DFT results

When Ag in an interstitial position in 4H-silicon carbide (in its lowest form at each charge) is calculated with DFT (r2SCAN) (remark: not checked against measurements), the lowest diagonal component of the elastic dipole tensor in its principal axes, for charge state +1 and a Fermi level at the valence band edge (positive if it swells the crystal) is 22.4 eV, the intermediate principal value of the elastic dipole tensor (positive = expansive) for charge state +1, Fermi level at the VBM is 29.4 eV and the largest principal value of the elastic dipole tensor in charge state +1 with the Fermi level at the VBM (positive for lattice expansion) is 29.4 eV.